DFT-PBEsol gives the (001) surface of ZrNb (space group P21/m) (22.6 Å film) a density of states within about 0.2 eV of the Fermi level of 1.385 states/eV per atom. DFT (r2SCAN) predicts that a (11-20) slab of trigonal Ga2AlP2As (space group P3m1, #156) (thickness t = 5.9 Å) (remark: doubtful: it includes the strain energy of another functional's geometry) has a surface energy of 0.9 J/m2. DFT-PBE predicts that a neutral platinum antisite on the aluminum site (Pt_{Al}) in cubic Mo6PtAl (space group Pm-3, #200) (supercell size: 32 atoms, reference: pure elements) has a defect formation energy of 0.7 eV. DFT-PBE predicts that orthorhombic TiGeO4 (space group Cmmm, #65) has a lattice constant a of 6.478 Å, a lattice constant b of 6.505 Å, a lattice constant c of 2.920 Å, a density of 4.979 g/cm³, a mean distance to the nearest neighbour of 1.930 Å and a mean distance from Ti to its 6 nearest neighbours of 1.968 Å. DFT (LDA) gives substitutional antimony on the bismuth site (Sb_{Bi}) (site 1 of 3) in nevskite (BiSe) (1/18 substitution) (remark: doubtful: it includes the strain energy of another functional's geometry) a substitution energy of 0.0 eV. PBE0 gives triclinic ordered SnS1.5Se0.5 (space group P1, #1) a computed widest gap near the Fermi level of 2.052 eV and a computed gap between filled and empty levels of 2.052 eV. HSE06@PBE gives the (100) surface of KAlF4 (space group I-4m2) (11.0 Å film) an electron affinity of 2.4 eV. MACE-MPA-0 (machine-learned potential) predicts that RuCoIr2Si8 (space group Cmmm) has a bulk modulus of 169 GPa. MACE-MPA-0 (machine-learned potential) gives a neutral missing arsenic atom (v_{As}) (site 3 of 3) in monoclinic ordered In0.4Ga0.6As0.6Sb0.4 (space group Cm, #8) (supercell size: 30 atoms, reference: pure elements) a defect formation energy of 1.4 eV. DFT (r2SCAN) predicts that a neutral Sb vacancy (site 2 of 2) in Mg3Sb2P4 (space group P-43m) (36-atom cell) has a density of states within about 0.4 eV of the Fermi level of 0.169 states/eV per atom. DFT (LDA) predicts that a neutral hydrogen interstitial (H_{i}) in trigonal ordered Ti0.5Zr0.5SSe (space group P-3m1, #164) (calculated in a cell of 24 atoms) has a density of states within about 0.4 eV of the Fermi level of 0.322 states/eV per atom. DFT (r2SCAN) predicts that Si6Ge2CSn3 (space group Cm) has a density of 4.331 g/cm³, a mean distance to the nearest neighbour of 2.321 Å, a lattice constant a of 14.81 Å, a lattice constant b of 3.863 Å, a lattice constant c of 9.518 Å and a β of the conventional cell of 106.3 °.